AM05 gives FeCo3Ga4 [P4/mmm] a ΔHf of -0.33 eV per atom.
GGA-PBEsol gives Co4Pt5Cu [Cm] a ΔHf of 0.02 eV per atom.
GGA-PBEsol predicts that Zr5SeO7 [R3m] has a ΔHf of -2.79 eV per atom.
MS-B86bl predicts that Mg3La3Pd2In [P-62m] (remark: doubtful: it includes the strain energy of another functional's geometry) has a ΔHf of -0.55 eV per atom.
SevenNet-0 (machine-learned potential) predicts that NbTe3 [P2_1/m] (remark: doubtful: it includes the strain energy of another functional's geometry) has a ΔHf of -0.36 eV per atom.
r²SCAN+rVV10 predicts that Ti4Mn2Rh4Au2Al3Ga [Fmm2] has a ΔHf of -0.69 eV per atom.
MACE-MPA-0 (machine-learned potential) gives Pb3Ti2SnO9 [Cm] a ΔHf of -2.15 eV per atom.
GGA-PBEsol gives Ga2BAs2Sb [Imm2] a ΔHf of -0.06 eV per atom.
r²SCAN predicts that Pd14BiPbAs4 [Cmmm] has a ΔHf of -0.35 eV per atom.
GGA-PBEsol gives ordered CaAs0.25P1.75 [Cm] a ΔHf of -0.79 eV per atom.
HSE predicts that Cu4Sn3Pb5 [P-43m] has a ΔHf of 0.12 eV per atom.
GGA-PBEsol predicts that Ag4B4TeSSe6 [P1] has a ΔHf of -0.06 eV per atom.
rVV10 gives Te4O9 [R-3] a ΔHf of -1.06 eV per atom.
vdW-DF3-opt2 predicts that Zn7S3Te4 [Imm2] (remark: doubtful: it includes the strain energy of another functional's geometry) has a ΔHf of -0.56 eV per atom.
PET-MAD-S 1.6 (machine-learned potential) predicts that Sc10HfZrAg8 [I4/mmm] has a ΔHf of -0.21 eV per atom.
MS1 gives Nb2WSi6 [C222] a ΔHf of -0.32 eV per atom.